Calculated properties

TiSnCl6 [C2/m] | r2SCAN+rVV10 | m*e (∥ layers) 0.88 m₀ | electron DOS mass mde 3.6 m₀ | effective density of states in the conduction band at 300 K 1.7e+20 cm⁻³ | energy difference between the first and second conduction bands 0.13 eV | hole mass 0.41 m₀ | in-plane effective mass of holes 0.27 m₀
copper indium diselenide [P3m1] | r2SCAN+rVV10 | density of states at the Fermi level 0.11 per eV per atom